First-principles data

Calculations on Au$_{2}$In$_{22}$Ge$_{9}$S$_{44}$ (P$\bar{1}$) with r2SCANh yield a calculated band gap of 0.08 eV.
With r2SCAN+rVV10, we obtain for Rb$_{2}$NaLiYb$_{4}$I$_{12}$ (C2/m) a calculated band gap of 1.05 eV.
With r2SCAN+rVV10, we obtain for La$_{4}$AsP$_{3}$ (Pm$\bar{3}$m) a calculated band gap of 0.00 eV.
With HSE06, we obtain for Cu2Si2S5 (Cmc21) a calculated band gap of 2.66 eV.